Simulation summary

Crystal  Symmetry  Case  Theory  Remark  Interstitial F–vacancy binding energy without zero-point correction (positive = attractive) [eV]  Trapping energy of interstitial fluorine at the vacancy (positive if trapping is favourable, including r2SCAN zero-point energy) [eV]
MoP  P-6m2  F trapped at a vacancy of P, F next to 6 Mo and 1 P  r²SCAN+rVV10 on rescaled r²SCAN geometries  not checked against measurements  2.85  2.88